Calculated properties

Within HISS, HfPtAg (#107) is found to have a mean density of states in a window of roughly ±0.2 eV centred on E_F of 0.237 states/eV per atom, a Fermi velocity averaged over the Fermi surface of 7.600 10⁵ m/s, an arithmetic mean of the Voigt and Reuss shear moduli of 71.78 GPa, a Hill-averaged Young's modulus of 187.8 GPa, an elastic stiffness coefficient c11 of 230.5 GPa and an elastic stiffness coefficient c12 of 169.4 GPa. Within r2SCAN meta-GGA, Ca4Sc4Ga2O13 (I-42m) is found to have a static ε_r of 6.8. Sr3BiBr3 (#221) was studied in r2SCAN meta-GGA, where its theoretical band gap E_g equals 1.88 eV. Within MACE-MPA-0 (machine-learned potential), Zn2Hg2SeTe3 (#156) (remark: without LO-TO splitting) is found to have a maximum zone-center phonon frequency (no LO-TO splitting) of 175 cm⁻¹.